First-principles data

## single W adatom on Mo-substituted Cu(111) (Mo in 1/4 of the top layer)
DFT (PBEsol) results
remark: the same calculation in r2SCAN+rVV10 missed its lab check on metal adatoms; the added element's arrangement is assumed; one such structure, met by chance
E$_{ads}$ (free-atom reference) after it has entered or rearranged the surface: -7.398 eV

## a single Cu adatom on Al(111) with Ti in a quarter of its top layer
r²SCAN+rVV10 results
remark: this method missed its lab check on metal adatoms; the added element's arrangement is assumed; one such structure, met by chance
E$_{ads}$ (free-atom reference) after it has entered or rearranged the surface: -3.205 eV